wurtzite GaN (P63mc, hexagonal), Rh_i, charge +1, spin 1, about C3v symmetry, nucleus: N with 4 Ga at 1.94 to 1.95 Å, 5.52 Å from the atom with the most spin, mean of 3 alike by r²SCAN on HSE06 geometries (remark: in a test radical the isotropic part was over 25% off the all-electron value) -> ¹⁴N isotropic hyperfine coupling constant 1.54 MHz, axial part b of the ¹⁴N hyperfine interaction (A∥ = a_iso + 2b) 0.21 MHz
GeSe2 with an amorphous structure, reaction Ge-Se + NH3 → Ge-NH2 + H-Se of one molecule with one Ge-Se bond, at one 2.4 Å bond picked for a low product, with the attacked Ge bonded to 4 Se, and the leaving Se to 1 Se and 1 Ge at an angle of 108° to the bond, at the transition state by r²SCAN+rVV10 (remark: a learned potential made the glass; the highest of 2 saddles; a higher saddle may lie on the way) -> net Bader charge of the germanium atom under attack 1.16 e, net Bader charge on the departing Se -0.32 e, Bader charge on the N atom of the molecule -1.30 e, QTAIM charge of the transferred H atom 0.47 e
a-Al2O3 on a-In3GaZn2O8, added N atom (bonded to 1 H at 1.03 Å and 3 O at 1.34 to 1.39 Å; 0.9 Å into the amorphous In3GaZn2O8 from the interface) at an O vacancy with added NH (charge +6; 0.6 Å into the amorphous In3GaZn2O8 from the interface) in a stack by HSE06 ΔSCF (remark: atoms' shifts narrowly missed their lab check; one small model of the interface; includes a wider rearrangement of the stack; an unsure alignment; atoms move off their sites; the passivant doesn't stay bonded at the defect) -> N 1s peak position (binding energy, amorphous In3GaZn2O8 VBM at zero, calibrated to one experimental peak) 405.63 eV
reaction Al(dmap)I2* → Al(dmap)I* + I* on Al/Ni-terminated NiAl(110), dmap: 1-dimethylamino-2-propoxide by rev-vdW-DF2 (remark: the barrier may be too low, as DFT didn't follow the whole path) -> transition-state Al–I bond length for the bond being broken 3.64 Å, ν‡ (magnitude of the imaginary frequency, fixed slab) 10 cm⁻¹, q_ads(TS), net Bader charge -0.44 e, E_ZPE(TS) − E_ZPE(IS) -0.01 eV